formula; symmetry; case; measured; method; result
ordered LiTa0.5Nb0.5Se3; R3; -; -; DFT-PBEsol; "D_calc 5.886 g/cm^3; mean nearest-neighbour (NN) spacing 2.511 angstrom; a-axis lattice constant 6.410 angstrom; unit-cell parameter c 18.11 angstrom; average distance from the Se site to its 4 nearest neighbors 2.609 angstrom"
TlAu3S2; C2/m; -; -; DFT-r2SCAN; "D_calc 9.322 g/cm^3; mean nearest-neighbour (NN) spacing 2.451 angstrom; a-axis lattice constant 17.44 angstrom; b 4.450 angstrom; unit-cell parameter c 8.291 angstrom; conventional unit cell angle β 107.9 degrees"
parascandolaite (KMgF3); -; (110) plane strained biaxially by -0.5%; unstrained KMgF3 (perovskite, Pm-3m): density = 3.15 g/cm³ (single crystal, 293 K, bulk density); DFT-PBE; "D_calc 3.040 g/cm^3; mean nearest-neighbour (NN) spacing 2.183 angstrom; shortest bond length from Mg to its first coordination sphere 2.013 angstrom; longest Mg–X distance (X = first-shell neighbor) 2.021 angstrom; relative change in the (110) interplanar spacing 0.305 %"
indium gallium aluminum phosphide InGa3Al2P6; P3m1; -; -; DFT-PBEsol; "D_calc 3.707 g/cm^3; mean nearest-neighbour (NN) spacing 2.369 angstrom; a-axis lattice constant 3.902 angstrom; unit-cell parameter c 19.15 angstrom; average distance from the P site to its 4 nearest neighbors 2.392 angstrom"